Computed values

Q: What does HSE06 give for Cd2GeSiAs2P2 in C2 (remark: doubtful: it includes the strain energy of another functional's geometry)?
A: The energy relative to the composition-weighted average of Cd2GeSiP4 and Cd2GeSiAs4 in their I-4 forms is 6.281 meV per atom.